Task: estimate the MS-B86bl result for Ta9Pd26Si (I4/mmm).
Answer: near-Fermi-level density of states (DOS, window half-width ≈ 0.4 eV) 0.388 states/eV per atom

Q: What does HSEsol give for As at the Si position (As_Si) in orthorhombic La2AlSi (Pmc21) (1 out of 8)?
A: The near-Fermi-level density of states (DOS, window half-width ≈ 0.4 eV) is 0.704 states/eV per atom.

Q: What does GAM give for a (1 1 0) slab of monoclinic LiBaGaP2 (C2/m) (film 7.6 angstroms in thickness)?
A: The electron affinity is 3.0 eV.

Q: What does HISS give for a neutral N vacancy (V_N) in monoclinic Sr2N2Cl (C2/c) (30-atom supercell)?
A: The near-Fermi-level density of states (DOS, window half-width ≈ 0.4 eV) is 0.119 states/eV per atom.

Task: estimate the HSE06 result for alpha-trisilicon tetranitride.
Answer: cell parameter a 7.747 Å and lattice constant c 5.615 Å
Experiment gives Si3N4 (P31c) a = 7.748, c = 5.618 Å (α, 298 K).

Task: estimate the r²SCAN result for a (1 0 0) slab of orthorhombic LaMn2SiN (Cmcm) (film 5.7 angstroms in thickness) (remark: not the ground state).
Answer: net spin moment 1.0 μB/atom

Q: What does r2SCAN+rVV10+SOC give for a neutral Sn vacancy (V_Sn) (site 2 of 2) in monoclinic Ba2Sn3S8 (C2/m) (26-atom supercell, referenced to the pure elements) (remark: doubtful: it includes the strain energy of another functional's geometry)?
A: The defect formation energy is 2.6 eV.

Q: What does HSE06 give for the (11-20) surface of In4PSb3 (R3m) (6.7 Å film)?
A: The calculated band-gap energy is 0.8 eV.

Task: estimate the r²SCAN result for monoclinic Co3CuAl4 (P2/m).
Answer: shortest interatomic contact 2.396 Å

Task: estimate the PBEsol result for orthorhombic MoNiP (Pnma).
Answer: lowest zone-center optical phonon frequency (negative if imaginary) 133.3 1/cm

Q: What does HSE06 give for the (100) surface of TaSn2 (Fddd) (7.0 Å film)?
A: The electron work function is 4.2 eV.

Task: estimate the HSE06 result for the (010) surface of RbC (Pnma) (11.7 Å film).
Answer: IP 3.9 eV